DFT results

compound, functional, static dielectric constant, experiment
chalcopyrite copper gallium sulfide, r2SCAN+D3, 9.6, static permittivity 7.6